Computed values

optB88-vdW gives an atomically thin sheet of trigonal Nb2Se3 (P3m1, No. 156) (1L) (remark: doubtful: it includes the strain energy of another functional's geometry) an enthalpy of formation of -0.74 eV/atom.

r2SCAN gives monoclinic Sc8Au6InSn (C2/m, No. 12) an enthalpy of formation of -0.80 eV/atom.

r2SCAN+D3(BJ) predicts that AgBiSF2 (Cmcm) has an enthalpy of formation of -1.47 eV/atom.

r2SCAN gives K2CeCuAgS4 (Cm) an enthalpy of formation of -1.34 eV/atom.

TM gives monoclinic AgTeI (C2/m, No. 12) (remark: doubtful: it includes the strain energy of another functional's geometry) an enthalpy of formation of -0.19 eV/atom.

PET-OMat-S+D3(BJ) (machine-learned potential) gives monoclinic ScSb3Se4Te2 (Pm, No. 6) an enthalpy of formation of -0.58 eV/atom.

r2SCAN predicts that tetragonal Ti10TaNbSb4 (I-42m, No. 121) has an enthalpy of formation of -0.40 eV/atom.

PBEsol gives Ta4CoNi (Cmme) an enthalpy of formation of -0.26 eV/atom.

rev-vdW-DF2 predicts that rhombohedral Hf3VTe8 (R-3m, No. 166) has an enthalpy of formation of -0.64 eV/atom.

HSE06 predicts that Ti2GaC (R3m) has an enthalpy of formation of -0.87 eV/atom.

r2SCAN predicts that CrBO4 (I-4) has an enthalpy of formation of -2.03 eV/atom.

PBEsol gives monoclinic SrMg3Hf2Zr2Sb8 (C2/m, No. 12) an enthalpy of formation of -0.46 eV/atom.

r2SCAN gives orthorhombic Ir2Pt (Cmcm, No. 63) an enthalpy of formation of 0.08 eV/atom.

r2SCAN gives orthorhombic LiSrAs (Pnma, No. 62) an enthalpy of formation of -1.20 eV/atom.

r2SCAN+SOC gives cubic Sc2RuIr (Fm-3m, No. 225) an enthalpy of formation of -0.90 eV/atom.

WC gives orthorhombic Sr2Au2Bi (Cmmm, No. 65) (remark: doubtful: it includes the strain energy of another functional's geometry) an enthalpy of formation of -0.81 eV/atom.